First-principles data

Zr<sub>8</sub>AgAuIn<sub>2</sub> (C2/m) was studied in optB88-vdW (remark: doubtful: it includes the strain energy of another functional's geometry), where its mixing energy relative to Zr<sub>4</sub>AgIn and Zr<sub>4</sub>AuIn in the Cmmm structure equals 0.278 meV per atom.